Simulation summary

With PBEsol on HSE06 geometries, we obtain for the Mo_Si defect in 3C-carborundum in F-43m (3C polytype, charge +1, spin 1/2, about D2d symmetry, nucleus: Si with 4 C at 1.87 to 1.90 Å, 3.13 Å from the atom with the most spin, mean of 8 alike) a Voronoi atomic spin population ρ of 0.017 electrons.
With r2SCAN on HSE06 geometries, we obtain for the (Sn_Hf–Si_Hf) defect complex in baddeleyite-type hafnium dioxide (charge -1, spin 1/2, about C1 symmetry, nucleus: Si with 4 O at 1.65 to 1.72 Å, part of the defect, 3.92 Å from the atom with the most spin) (remark: this charge is never the stable one) a Voronoi atomic spin population ρ of 0.009 electrons.